compound	system	functional	remark	result
disordered RuO2 layer on Ru(0001), with 3.8 OH per nm² (a model of ruthenium's native oxide)	reaction Ru(EtCp)2 → C14H17Ru* + H* (by C-H scission; Ru(EtCp)2 = bis(ethylcyclopentadienyl)ruthenium) at a full inhibitor layer of acetic acid (bound by AcOH + OH* → C2H3O2* + H2O; 3.8 per nm²), surface cell area 1.57 nm²	rev-vdW-DF2//r2SCAN+rVV10	not checked against measurements; an unconfirmed saddle; its electronic state is in doubt; one patch of a glass that a learned potential made	transition-state energy (relative to the separated reactants) 0.99 eV; activation barrier (from the adsorbed state) 1.92 eV; shift of the transition-state energy by the inhibitor (inhibited less uninhibited surface, each at its best site) 1.18 eV
OH-terminated amorphous SiO2 (4.1 OH nm⁻²)	reaction O-H* + AlHMe2 → O-AlHMe* + CH4 (AlHMe2 = hydridodimethylaluminium) at a full inhibitor layer of (dimethylamino)trimethylsilane (bound by SiMe3(NMe2) + H* → SiC3H9* + C2H7N; 2.8 per nm²), surface cell area 1.45 nm²	optB88-vdW//r2SCAN+rVV10	not checked against measurements; one patch of a glass that a learned potential made; the slab has a lower form	transition-state energy (relative to the separated reactants) 0.02 eV; activation barrier (from the adsorbed state) 0.81 eV; shift of the transition-state energy by the inhibitor (inhibited less uninhibited surface, each at its best site) 0.94 eV; reaction energy (from the separated reactants to the adsorbed products) -1.99 eV; reaction energy (from the separated reactants to the separated products) -2.04 eV
OH-terminated amorphous Al2O3 (7.2 OH nm⁻²)	reaction O-H* + MoO2Cl2 → O-MoO2Cl* + HCl at a full inhibitor layer of (dimethylamino)dimethyl(octyl)silane (bound by SiMe2(nOct)(NMe2) + H* → SiC10H23* + C2H7N; 2.7 per nm²), less one molecule per cell,, surface cell area 1.11 nm²	HSE06-D3(BJ)//r2SCAN+rVV10	not checked against measurements; one patch of a glass that a learned potential made; the slab has a lower form; the top may be a constrained point on the way into the layer	transition-state energy (relative to the separated reactants) -0.51 eV
bare Ru(0001) surface	reaction Hf(NMe2)4 → Hf(NMe2)3* + NMe2* (Hf(NMe2)4 = tetrakis(dimethylamido)hafnium) at a full inhibitor layer of 1-octanethiol (bound by OctSH → C8H17S* + ½ H2; 5.7 per nm²), surface cell area 1.57 nm²	optB88-vdW//r2SCAN+rVV10	not checked against measurements; from a constrained structure, not a true saddle	transition-state energy (relative to the separated reactants) 9.87 eV; activation barrier (from the adsorbed state) 10.57 eV; shift of the transition-state energy by the inhibitor (inhibited less uninhibited surface, each at its best site) 12.43 eV
wz-CoO(0001) with 5.7 bridging OH nm⁻², as a model of the native oxide on cobalt	reaction MoO2Cl2 → MoO2Cl* + Cl* at a full inhibitor layer of butanethiol (bound by BuSH + OH* → C4H9S* + H2O; 5.7 per nm²), less one molecule per cell,, surface cell area 1.40 nm²	HSE06-D3(BJ)//r2SCAN+rVV10	not checked against measurements; from a constrained structure, not a true saddle; the top may be a constrained point on the way into the layer	transition-state energy (relative to the separated reactants) 0.13 eV; shift of the transition-state energy by the inhibitor (inhibited less uninhibited surface, each at its best site) 2.70 eV
bare Rh(111) surface	reaction [C4H9S]* + HfCl4 → Cl* + [C4H9S]HfCl3 at a full inhibitor layer of butanethiol (bound by BuSH → C4H9S* + ½ H2; 7.0 per nm²), less one molecule per cell,, surface cell area 0.99 nm²	r2SCAN+rVV10	not checked against measurements; a higher saddle may lie on the way; from a constrained structure, not a true saddle; r2SCAN+rVV10's magnetism here may be an artefact; the reference layer relaxed to a lower form	transition-state energy (relative to the separated reactants) 2.24 eV; activation barrier (from the adsorbed state) 2.62 eV
bare cubic TaN(100), distorted	reaction Hf(NMe2)4 → Hf(NMe2)3* + NMe2* (Hf(NMe2)4 = tetrakis(dimethylamido)hafnium) at a full inhibitor layer of ethanol (bound by EtOH → C2H5O* + ½ H2; 7.8 per nm²), 1.54 nm² cell	rev-vdW-DF2//r2SCAN+rVV10	not checked against measurements; a structure isn't fully relaxed; from a constrained structure, not a true saddle; its electronic state is in doubt; the ideal slab's distortion is peculiar to this cell; the inhibitors move aside, over an unknown barrier	transition-state energy (relative to the separated reactants) 4.37 eV; activation barrier (from the adsorbed state) 4.87 eV; shift of the transition-state energy by the inhibitor (inhibited less uninhibited surface, each at its best site) 6.86 eV
OH-terminated amorphous HfO2 (6.7 OH nm⁻²)	reaction O-H* + HfCp(OMe)3 → O-Hf(OMe)3* + CpH (HfCp(OMe)3 = (cyclopentadienyl)trimethoxohafnium) at a full inhibitor layer of butanethiol (bound by BuSH + OH* → C4H9S* + H2O; 3.3 per nm²), less one molecule per cell,, surface cell area 1.19 nm²	ωB97M-V//r2SCAN+rVV10	not checked against measurements; one patch of a glass that a learned potential made	transition-state energy (relative to the separated reactants) -0.15 eV; activation barrier (from the adsorbed state) 1.59 eV; shift of the transition-state energy by the inhibitor (inhibited less uninhibited surface, each at its best site) 1.36 eV; reaction energy (from the separated reactants to the adsorbed products) -1.09 eV; reaction energy (from the separated reactants to the separated products) -0.61 eV